{"compound": "InGaPSb", "space_group": "P3m1", "system": "neutral P vacancy, 36-atom cell, from the pure elements", "method": "DFT (PBEsol)", "remark": "doubtful: it includes the strain energy of another functional's geometry", "E_form [eV]": 0.7}
{"compound": "HfZr2N3", "space_group": "P21/m, No. 11", "system": "neutral vacant nitrogen site (next to 3 Hf and 3 Zr), 24-atom host supercell, chemical potentials taken from the elemental phases", "method": "r2SCAN meta-GGA", "remark": "doubtful: it includes the strain energy of another functional's geometry", "E_form [eV]": 3.8}
{"compound": "YSc2N3", "space_group": "P2/m", "system": "neutral N vacancy (site 3 of 4), 24-atom cell, from the pure elements", "method": "DFT-LDA", "remark": "doubtful: it includes the strain energy of another functional's geometry", "E_form [eV]": 3.8}
{"compound": "Si", "system": "neutral interstitial hydrogen, 32-atom host supercell, chemical potentials taken from the elemental phases", "method": "SevenNet-0 (machine-learned potential)", "E_form [eV]": 0.9}
{"compound": "HfZr3TiN5", "space_group": "R3m, No. 160", "system": "neutral vacant nitrogen site (site 1 of 5), 40-atom host supercell, chemical potentials taken from the elemental phases", "method": "r2SCAN+SOC", "remark": "doubtful: it includes the strain energy of another functional's geometry", "E_form [eV]": 3.5}
{"compound": "ordered Ga1.5Al0.5O3", "space_group": "R3, No. 146", "system": "neutral vacant oxygen site (site 1 of 2), 40-atom host supercell, chemical potentials taken from the elemental phases", "method": "DFT (PBEsol)", "E_form [eV]": 5.3}
{"compound": "Ni2TlS2", "space_group": "I4/mmm, No. 139", "system": "neutral interstitial boron, 25-atom host supercell, chemical potentials taken from the elemental phases", "method": "SevenNet-0 (machine-learned potential)", "E_form [eV]": 0.2}
{"compound": "VSeS", "space_group": "P-6m2", "system": "neutral S vacancy (site 1 of 2), 36-atom cell, from the pure elements", "method": "PBE+D3(BJ)", "E_form [eV]": 2.1}
{"compound": "Ge7C", "space_group": "P3m1", "system": "neutral C interstitial, 32-atom cell, C-rich", "method": "DFT-LDA", "remark": "doubtful: it includes the strain energy of another functional's geometry", "E_form [eV]": 0.6}
{"compound": "C", "space_group": "C2/m, No. 12", "system": "neutral lattice vacancy (site 2 of 2), 36-atom host supercell, chemical potentials taken from the elemental phases", "method": "DFT-LDA", "remark": "doubtful: it includes the strain energy of another functional's geometry", "E_form [eV]": 8.2}
{"compound": "fergusonite LuTaO4", "space_group": "C2/c, No. 15", "system": "neutral vacant oxygen site (4-fold site), 24-atom host supercell, chemical potentials taken from the elemental phases", "method": "MACE-MPA-0 (machine-learned potential)", "E_form [eV]": 6.1}
{"compound": "Ge7SeTe6", "space_group": "R3", "system": "neutral Te vacancy (site 2 of 2), 28-atom cell, from the pure elements", "method": "DFT (PBEsol)", "remark": "doubtful: a label or description may not fit the structure that was computed", "E_form [eV]": 1.4}